PET-OMat-S (machine-learned potential) gives MoNiGe (molybdenum nickel germanide) (No. 74) a bulk modulus B0 of 195 GPa.